DFT results

1. amorphous InGaZnO4, O atom (bonded to 2 In and 2 Zn; 3.63 Å from the defect) at an O vacancy (charge 0; the missing O was bonded to 3 In and 1 Zn; nearest metals Zn at 1.6 Å, In at 1.6 Å, In at 2.3 Å, In at 2.5 Å and Ga at 3.6 Å): DFT (r2SCAN) (remark: not checked against measurements; a learned potential made the glass; with the core hole its sign may differ) initial-state O 1s core-level binding energy shift relative to the O average in the defect-free film 0.49 eV, initial-state O 1s core-level binding energy shift relative to the same atom in the defect-free structure -0.10 eV